Calculated properties

Within PBEsol, Mo diffusion along the coincidence interface of Rh(111) with Al-terminated α-Al2O3(0001) (matched at 3:1 surface cells, rotated by 30°, Al2O3 strained by -2.2% and -2.2%) (remark: the same calculation in r2SCAN missed its lab check; an idealized interface; the cell's two interfaces act on each other across the thin layer) is found to have an E_segr vs the solute in its ground-state site in bulk Rh (<0 = bound) of -0.29 eV.